Simulation summary

glassy InGaZnO4, In atom (bonded to 5 O and 1 H; to 6 O without the defect; 1.98 Å from the defect) at an O vacancy holding two H (charge 0; as two H on metals; the missing O was bonded to 2 In and 1 Zn; nearest metals In at 2.0 Å, In at 2.4 Å, Zn at 3.2 Å, Ga at 3.3 Å and Ga at 3.6 Å) | HSE06 on r2SCAN geometries (remark: such values missed their lab check, which had only other elements; a learned potential made the glass) | nuclear quadrupole interaction constant C_Q(¹¹⁵In): 229 MHz
amorphous phase of In-Ga-Zn-O with 2:1:2 cation stoichiometry, In atom (bonded to 6 O; to 5 O without the defect; 2.71 Å from the defect) at interstitial H (charge -1; as a hydroxyl; nearest metals Zn at 2.6 Å, In at 2.7 Å, In at 2.7 Å, In at 2.8 Å and Zn at 3.0 Å) | LAK on r2SCAN geometries (remark: such values missed their lab check, which had only other elements; a learned potential made the glass; metals trap two of the electrons, and in HSE06 such forms are almost never as stable as charge +1; includes a lasting rearrangement of the glass) | nuclear quadrupole interaction constant C_Q(¹¹⁵In): -136 MHz
amorphous phase of In-Ga-Zn-O with 3:1:1 cation stoichiometry, In atom (with a share of the trapped electrons; neighbours O at 2.14, 2.15, 2.31 and 2.33 Å; nearest metal In at 3.04 Å; 2.55 Å from the defect) at interstitial H (charge -1; as a hydroxyl; nearest metals In at 2.5 Å, In at 2.6 Å, In at 2.7 Å, Zn at 2.8 Å and In at 2.8 Å) | r²SCAN (remark: such values missed their lab check, which had only other elements; a learned potential made the glass; metals trap two of the electrons, and in HSE06 such forms are almost never as stable as charge +1; includes a lasting rearrangement of the glass) | nuclear quadrupole interaction constant C_Q(¹¹⁵In): -405 MHz | electric-field-gradient (EFG) asymmetry η: 0.32
glassy In2O3, In atom (bonded to 5 O; to 6 O without the defect; 2.14 Å from the defect) at an O vacancy (charge 0; the missing O was bonded to 4 In; nearest metals In at 1.6 Å, In at 2.1 Å, In at 2.1 Å and In at 2.7 Å) | r²SCAN (remark: such values missed their lab check, which had only other elements; a learned potential made the glass; it may ionize in a larger cell) | nuclear quadrupole interaction constant C_Q(¹¹⁵In): 169 MHz | electric-field-gradient (EFG) asymmetry η: 0.66